Calculated properties

Task: estimate the DFT-HSE06 result for Sr2Pt2Al3 (#12).
Answer: E_form -0.9 eV atom⁻¹

Task: estimate the DFT-PBEsol result for Sc3RhAl3Sn2 (10-10) (#189) (12.0 Å thick film).
Answer: density of electronic states g(E) within roughly 0.2 eV on either side of the Fermi level 0.548 states/eV per atom

Task: estimate the DFT-PBEsol result for MgYSn2 (100) (#139) (6.8 Å thick film).
Answer: vacuum work function 3.6 eV

Q: What does MACE-MPA-0 (machine-learned potential) give for Cd_{Pd} in B2 PdAl (#221) (on 1 of 16 sublattice sites)?
A: The ΔE_sub is 2.4 eV.

Task: estimate the DFT (LDA) result for Sc4GeO8 (#12).
Answer: computed electronic band gap 3.3 eV

Q: What does optB88-vdW give for a neutral vanadium-on-Rh antisite defect in Hf2V3Rh (#166) (24 atoms/cell)?
A: The density of electronic states g(E) within roughly 0.4 eV on either side of the Fermi level is 1.179 states/eV per atom.

Task: estimate the DFT-r2SCAN result for As_{Ti} in titanium disilicide (#153) (on 1 of 9 sublattice sites).
Answer: ΔE_sub 4.3 eV

Task: estimate the r2SCAN+rVV10 result for an ultrathin sheet of WMoS3Se (#6) (thickness 1 layer).
Answer: electron effective mass m* 0.44 m0